Calculated properties

Crystal & System & Theory & Remark & Result \\
\hline
F_O in low-density a-InGaZnO$_4$ (4.75 g/cm³) & at an O site originally bonded to Ga at 1.83 Å, In at 2.10 Å, In at 2.21 Å & r2SCAN & a learned potential made the glass; not checked against measurements; one site in one model & incorporation energy of ½F$_2$ into the O vacancy (initial charge 0, final charge +1, Fermi energy at the CBM, negative if exothermic) -3.90 eV; incorporation energy of ½F$_2$ into the O vacancy (initial charge +2, final charge +1, Fermi energy at the CBM, negative if exothermic) -5.16 eV \\
Hf-alloyed CaTiO$_3$ perovskite with 6 Hf on the Ti sublattice per 8 formula units & one quasi-random cell, stress-free, space group P1, pseudocubic axes a ≤ b ≤ c & PBEsol & the same calculation in r2SCAN+rVV10 missed its lab check; the cell is polar, so this may be a frozen ferroelectric's response & frequency of the soft mode polarized along a 87 cm-1; frequency of the soft mode polarized along b 180 cm-1; c-axis soft-mode frequency 192 cm-1; relative contribution of the soft mode to the lattice dielectric constant along a 0.29; soft-mode fraction of the ionic dielectric constant along b 0.11; fractional soft-mode contribution to ε$_{ion}$ along c 0.07 \\
amorphous SiO$_2$ film surface with an areal OH density of 4.1/nm² & reaction Ru(tmm)(CO)3 → Ru(tmm)(CO)2* + CO (Ru(tmm)(CO)3 = tricarbonyl(trimethylenemethane)ruthenium) at a full inhibitor layer of 2,2,6,6-tetramethyl-3,5-heptanedione (enol) (bound by Hthd + OH* → C11H19O2* + H2O; 1.4 per nm²), less one molecule per cell,, 1.45 nm² cell & HSE06-D3(BJ)//r2SCAN+rVV10 & not checked against measurements; from a constrained structure, not a true saddle; one patch of a glass that a learned potential made; the constraint may raise the top; the slab has a lower form & ΔE$_{TS}$ (vs. separated reactants) 1.50 eV; E$_a$ from the adsorbed state 2.35 eV; ΔE‡ shift of the TS level by the inhibitor (inhibited − uninhibited, best site on each) 0.56 eV \\
a-InGaZnO (In:Ga:Zn = 1:4:1) & In atom (bonded to 6 O at 2.07 to 2.33 Å), defect-free, quenched sample 1 & r2SCAN with semicore states & such values missed their lab check, which had only other elements; a learned potential made the glass & ¹¹⁵In quadrupolar coupling constant C_Q 222 MHz \\
Pca2₁ Hf$_{0.5}$Zr$_{0.5}$O$_2$ with 6.25% Sc on cation sites, compensated by vacancies on 1.56% of O sites & (001) film at +1% biaxial strain, one quasi-random Hf15Zr15Sc2O63 cell & r2SCAN+rVV10 & - & volume per cation 33.97 Å³; mean polar displacement of the anions from their fluorite sites 0.264 Å; average in-plane normal stress, (σ$_1$ + σ$_2$)/2, tension positive 4.4 GPa \\
wurtzite AlN alloyed with Gd at 8.33% of the cation sites & (0001) film at +2% biaxial strain, one quasi-random Al44Gd4N48 cell, uniform polarization reversal through the layered hexagonal structure & HSE06 on r2SCAN+rVV10 geometries & 4f levels left out & computed band gap E$_g$ (at the transition state) 3.60 eV \\
substrate-free HfO$_2$ film with a thickness of 6 cation layers, cut parallel to the (001) plane of the polar Pca21 crystal & polar axis c, with 1 × (OH⁻ added on the positive face and H⁺ added on the negative face) per 26 Å² cell & one-shot HSE06 on r2SCAN+rVV10 orbitals and geometries & not checked against measurements; rough, as the bare film leaves this phase & H$_2$O adsorption energy per pair of charges placed on the faces, relative to the clean slab (negative if exothermic) -0.331 eV \\
single scandium atom substituted into the ruthenium lattice 2.1 Å beneath the (0001) face & - & RPBE on rescaled rev-vdW-DF2 geometries & the same calculation in rev-vdW-DF2 missed its lab check on pure metals & E$_{sub}$ (Sc replacing Ru, solid Sc and Ru as references) -0.48 eV; solute segregation energy (zero at the corresponding site 4.2 Å deep, negative where this site is more stable) -0.39 eV \\